First-principles data

indium aluminum antimonide InAl5Sb6 (space group R3, no. 146) by PET-OMAD-S (machine-learned potential) -> shear modulus (VRH average) 25.25 GPa, Hill-averaged Young's modulus 64.75 GPa, c11 85.89 GPa, c12 35.87 GPa, c13 26.41 GPa, c33 96.50 GPa
Zr-Mo-Pt compound Zr3MoPt2 (space group P4/mmm, no. 123) by PBEsol -> c33 245.6 GPa, c44 32.24 GPa, Drude ħω_p (rms average over x, y and z) 4.538 eV, ωp (basal plane) 4.614 eV, ωp ∥ c 4.382 eV, directionally averaged resistivity–mean free path product 10.89 10⁻¹⁶ Ω m²
Al-Sc-Ru compound AlSc3Ru2 (space group P4/mmm, no. 123) by AM05 -> average volume per atom 17.0 A^3/atom
In4AlN3Sb2 (space group Imm2) by r2SCAN -> DOS within ~0.2 eV of EF 0.181 states/eV per atom
titanium nickel carbide TiNiC (space group P-62m, no. 189) by PBEsol (remark: without LO-TO splitting) -> ω_max(Γ) 519 cm^-1
V-Ir-Zn compound VIr2Zn (space group P4/mmm, no. 123), at a pressure of 2 GPa by r2SCAN -> DOS within ~0.2 eV of EF 0.717 states/eV per atom, average Fermi velocity 5.095 10⁵ m/s
Ga4Se3S2 (space group C2/m, no. 12) by PBEsol -> bulk modulus 56 GPa
InAl4P3Sb2 (space group R3m, no. 160) by AK13 -> orientationally averaged effective hole mass (harmonic average) 0.329 m0